Simulation summary

An O atom (bonded to 1 In and 2 Ga; 2.32 Å from the defect) at interstitial H (charge -1; as H on metal; nearest metals Ga at 1.6 Å, Ga at 1.8 Å, Ga at 2.9 Å, Ga at 3.1 Å and In at 3.2 Å) in amorphous ternary oxide containing indium and gallium in a mole ratio of 1 to 2 was studied in LAK on r2SCAN geometries (remark: such values missed their lab check; a learned potential made the glass; usually not the lowest form at this charge; includes a lasting rearrangement of the glass), where its C_Q(¹⁷O) equals 5.45 MHz.